{"formula": "hydroxyl-terminated alpha-Al2O3(0001) with 5.1 terminal and 5.1 bridging OH groups per square nanometer", "case": "Cl atom (bonded to Hf; one of 2 alike) of intact adsorbed HfCl4, surface concentration Γ = 0.73 nm⁻²", "xc": "r²SCAN+rVV10", "remark": "a bond of the surface opens", "bond distance R(Cl–Hf) [angstrom]": 2.36, "height above the topmost non-hydrogen atom of the adsorbate-free surface [angstrom]": 2.9}